First-principles data

We ran r2SCAN on VCrCo [P4/nmm, no. 129] and found that its average imaginary part of the interband relative permittivity (800–2500 nm) is 35.
We ran r2SCAN on WRuAl [Cmcm] and found that its average imaginary part of the interband relative permittivity (800–2500 nm) is 23.
When TaRh3Zn2 [P4/mmm, no. 123] is calculated with r2SCAN, the average imaginary part of the interband relative permittivity (800–2500 nm) is 39.
We ran r2SCAN on Ti6Ir5Cu [Immm] and found that its average imaginary part of the interband relative permittivity (800–2500 nm) is 31.
We ran r2SCAN on Nb4SbS8 [P63/mmc, no. 194] and found that its average imaginary part of the interband relative permittivity (800–2500 nm) is 4.5.
When Ti3Mn2Pt [P4/mmm, no. 123] is calculated with r2SCAN, the average imaginary part of the interband relative permittivity (800–2500 nm) is 39.
When HfVSi [Pnma] is calculated with r2SCAN, the average imaginary part of the interband relative permittivity (800–2500 nm) is 33.
We ran r2SCAN on Ag9GaAl2 [P4/mmm, no. 123] and found that its average imaginary part of the interband relative permittivity (800–2500 nm) is 20.
When Mg2Au5Ge [Cmmm, no. 65] is calculated with r2SCAN, the average imaginary part of the interband relative permittivity (800–2500 nm) is 59.
We ran r2SCAN on MoFeP2 [P63/mmc, no. 194] and found that its average imaginary part of the interband relative permittivity (800–2500 nm) is 26.
When Zn6As5 [R-3c, no. 167] is calculated with r2SCAN, the average imaginary part of the interband relative permittivity (800–2500 nm) is 7.4.
When Hf4AlSnC2 [P-6m2] is calculated with r2SCAN, the average imaginary part of the interband relative permittivity (800–2500 nm) is 26.
When InTi4Se8 [R-3m] is calculated with r2SCAN+rVV10, the average imaginary part of the interband relative permittivity (800–2500 nm) is 18.
We ran r2SCAN on SrLaCuSi3 [Fmmm, no. 69] and found that its average imaginary part of the interband relative permittivity (800–2500 nm) is 15.
When Hf2Ga2Al [C2/m] is calculated with r2SCAN, the average imaginary part of the interband relative permittivity (800–2500 nm) is 30.
We ran r2SCAN on WNi2Rh [Pmmn, no. 59] and found that its average imaginary part of the interband relative permittivity (800–2500 nm) is 43.
When LaZnGaAl2 [I-4m2, no. 119] is calculated with r2SCAN, the average imaginary part of the interband relative permittivity (800–2500 nm) is 45.
When Ir3InGa2 [P4/mmm, no. 123] is calculated with r2SCAN, the average imaginary part of the interband relative permittivity (800–2500 nm) is 19.
When Sr3Cd8Ge4 [I4/mmm, no. 139] is calculated with r2SCAN, the average imaginary part of the interband relative permittivity (800–2500 nm) is 19.
When TiTaP [Pnma, no. 62] is calculated with r2SCAN, the average imaginary part of the interband relative permittivity (800–2500 nm) is 38.
When TiPd3In [C2/c, no. 15] is calculated with r2SCAN, the average imaginary part of the interband relative permittivity (800–2500 nm) is 41.
When ScZrGa4 [Imm2, no. 44] is calculated with r2SCAN, the average imaginary part of the interband relative permittivity (800–2500 nm) is 31.
When CuTi2S4 [R-3m, no. 166] is calculated with r2SCAN, the average imaginary part of the interband relative permittivity (800–2500 nm) is 12.
We ran r2SCAN on LaIrAl [Pnma] and found that its average imaginary part of the interband relative permittivity (800–2500 nm) is 24.